First-principles data

Within DFT-PBEsol, La2PAs (R-3m) is found to have a computed E_gap of 0.00 eV.
AgSc2AsSe2 (I-4m2) was studied in DFT-PBEsol, where its computed E_gap equals 0.94 eV.
zinc-blende cadmium sulphide (+1.5% uniaxial strain along [111], other dimensions held) was studied in QSGW, where its computed E_gap equals 2.58 eV. In the lab, unstrained CdS (sphalerite, F-43m) shows a band gap of 2.4 eV.
Within HISS, SrLaAuSTe2 (Cmcm) (+1.6% biaxial strain in the (001) plane, other dimensions held) is found to have a computed E_gap of 1.71 eV.
Mg4SnSiO8 (I-4) was studied in DFT-PBEsol, where its computed E_gap equals 2.83 eV.
Within DFT-HSE06, La2Co5NiCu4 (Cmmm) is found to have a computed E_gap of 0.00 eV.
Within HSE06+D3(BJ), InGaTe2 (P3m1) (-1.2% biaxial strain in the (0001) plane) is found to have a computed E_gap of 0.81 eV.
HfRu3N4 (Pm-3m) was studied in PBEsol+SOC, where its computed E_gap equals 0.00 eV.
Within DFT (LDA), In2Al2N3P (Cm) (+1.5% uniaxial strain along [001], other dimensions held) is found to have a computed E_gap of 0.00 eV.
Ti3Co2Cu (P4/mmm) (-3% biaxial strain in the (001) plane) was studied in PBEsol+DMFT, where its computed E_gap equals 0.00 eV.
SnSi4 (C2/m) (on the lattice of GeSi4) was studied in DFT-HSE06, where its computed E_gap equals 0.49 eV.
Within HSE06+D3(BJ), ZnSe2C2O6F6 (R-3) is found to have a computed E_gap of 5.71 eV.